Q: What does HSE06 give for Au<sub>2</sub>ZnSnTe<sub>4</sub> (I-42m, tetragonal) (remark: doubtful: it includes the strain energy of another functional's geometry)?
A: The formation enthalpy is -0.24 eV atom⁻¹.

Task: estimate the PET-OMAD-S (machine-learned potential) result for BeTlAlSe<sub>4</sub> (I-4, tetragonal).
Answer: formation enthalpy -0.56 eV atom⁻¹

Q: What does PBEsol give for InAlBSb<sub>3</sub> (Pmn2<sub>1</sub>, orthorhombic)?
A: The formation enthalpy is 0.19 eV atom⁻¹.

Q: What does SOGGA give for TaAgAl (I4mm, tetragonal)?
A: The formation enthalpy is -0.07 eV atom⁻¹.